PBE+D3(BJ) gives Mo3ReS4Te4 in Pm, no. 6 a density of states within about 0.4 eV of the Fermi energy of 0.250 states/eV per atom.